Formula & Symmetry & Functional & Result & expt. \\
\hline
Y$_3$Cu$_9$Zn$_2$ & Immm & r2SCAN & mean atoms-in-molecules (AIM) charge on Y 1.70 e; mean atoms-in-molecules (AIM) charge on Cu -0.54 e; mean atoms-in-molecules (AIM) charge on Zn -0.11 e & - \\
ordered NiIn$_{0.5}$Al$_{0.5}$ & P6$_3$/mmc & r2SCAN & In quadrupolar coupling magnitude 134 MHz; In NQR frequency ν$_{NQR}$ (highest line) 22.3 MHz; V$_{zz}$(Al) 4.61 ×10²¹ V/m²; EFG asymmetry parameter η at the Al site 0.00; Al quadrupolar coupling magnitude 16.3 MHz; Al NQR frequency ν$_{NQR}$ (highest line) 4.90 MHz & - \\
EuZnIO$_6$ & P312 & HSE06 & calculated energy band gap 2.7 eV & - \\
Ir$_2$Cu$_3$Zn$_4$ & C2/m & r2SCAN & Ir 5d projected DOS at the Fermi level (states/eV per Ir atom) 0.56; Cu 3d projected DOS at the Fermi level (states/eV per Cu atom) 0.11; Zn 3d projected DOS at the Fermi level (states/eV per Zn atom) 0.013 & - \\
MgZnTeSe & R3m & r²SCAN+rVV10 & shear modulus of elasticity 19.9 GPa; modulus of elasticity 52.7 GPa; Poisson's ratio (μ) 0.33; D$_{calc}$ 4.51 g cm⁻³; bulk modulus 50.6 GPa; universal anisotropy index A^U 0.99 & - \\
ScHf5Si4 & P4/m & r2SCAN & single-crystal elastic constant C16 -0.8 GPa & - \\
MnIr$_5$Al$_6$ & Cmmm & r2SCAN & DOS(E$_F$) (with SOC) 0.18 per eV per atom; spin-orbit-corrected cohesive energy E$_{coh}$ 5.61 eV atom⁻¹ & - \\
La$_8$Ga$_2$Bi & C2/m & r2SCAN & energy width ΔE of the hyperbolic window 0.00 eV; mean imaginary part of the interband dielectric function from 800 to 2500 nm 48 & - \\
ThCr2Si2-type Co2Si2Sm & - & r2SCAN & energy width ΔE of the hyperbolic window 0.00 eV; mean imaginary part of the interband dielectric function from 800 to 2500 nm 29 & - \\
HfVGaN & P-3m1 & r2SCAN & heat of formation -1.0 eV atom⁻¹ & - \\
ZnS & P3m1 & r2SCAN & density-of-states mass of conduction electrons 0.20 mₑ; effective density of states in the conduction band at 300 K 2.3e+18 per cm³; energy separation to the next conduction band 0.01 eV; valence-band hole effective mass 1.4 mₑ; m$_{dh}$* 1.9 mₑ; VB effective density of states at 300 K 6.6e+19 per cm³ & ZnS (phase not stated): hole mass = 0.57 m_e (average weighted mass) \\
BaAuSi & P2$_1$3 & r2SCAN & DOS(E$_F$) (with SOC) 0.35 per eV per atom & - \\
Cr$_5$Te$_2$Se$_6$ & C2/m & r2SCAN & occupation n_3d per Cr atom 4.8; mean energy of the filled chromium 3d states measured from the Fermi level -2.25 eV; occupation n_5s per Te atom 1.8; mean energy of the filled tellurium 5s states measured from the Fermi level -11.07 eV; occupation n_5p per Te atom 4.4; mean energy of the filled tellurium 5p states measured from the Fermi level -2.58 eV & - \\
Mn$_2$Co$_4$Ga$_2$C & I4/mmm & r2SCAN & DOS at E$_F$ 0.20 per eV per atom & - \\
ScAlCr$_2$O$_6$ & R3 & r²SCAN+U & VB effective density of states at 300 K 1.1e+21 per cm³; splitting between the top valence band and the next same-spin band 0.03 eV; energy distance to the opposite-spin VBM 1.33 eV & - \\
Sr$_{10}$N$_5$Br$_4$Cl & R$\bar{3}$m & r²SCAN + spin-orbit coupling & spin-orbit-induced spin splitting in the valence band 0.00 meV; spin-splitting parameter α of the valence band 0.00 eV Å; spin splitting Δ$_{CB}$ 0.00 meV; CB spin-splitting coefficient α 0.00 eV Å & - \\
Ca$_4$IrAg & C2/c & r2SCAN & V$_{zz}$(Ag) 3.17 ×10²¹ V/m²; EFG asymmetry parameter η at the Ag site 0.74 & - \\
YTeCl & Pmmn & r²SCAN+rVV10 & VBM-referenced center of mass of the occupied Cl 3p partial DOS -4.10 eV & - \\
Zr$_4$FeCo & I422 & r2SCAN & heat of formation -0.1 eV atom⁻¹ & - \\
Ba$_3$AsN & C2/m & r²SCAN+rVV10 & electron m* (∥ b) 0.24 mₑ; conduction-band effective mass 3° off the bc-plane normal 0.69 mₑ; effective mass of electrons at an angle of 3° to the crystallographic c axis 1.2 mₑ & - \\
Ba$_2$Ga$_3$Ge & Fmmm & r2SCAN & shear modulus of elasticity 37.7 GPa; modulus of elasticity 88.5 GPa; Poisson's ratio (μ) 0.17; D$_{calc}$ 5.44 g cm⁻³; bulk modulus 44.8 GPa; universal anisotropy index A^U 0.17 & - \\
Ba$_2$In$_5$As$_5$ & Pnma & HSE06 & calculated lowest direct bandgap 0.60 eV; calculated E$_{gap}$ with SO coupling 0.60 eV & - \\
ScPt$_2$Ga & Cmcm & r2SCAN & V$_{zz}$(Sc) 2.17 ×10²¹ V/m²; EFG asymmetry parameter η at the Sc site 0.53; Sc quadrupolar coupling magnitude 11.5 MHz; Sc NQR frequency ν$_{NQR}$ (highest line) 2.40 MHz; V$_{zz}$(Ga) 4.16 ×10²¹ V/m²; EFG asymmetry parameter η at the Ga site 0.48 & - \\
LaMgOsO$_6$ & P312 & r2SCAN & heat of formation -2.2 eV atom⁻¹ & - \\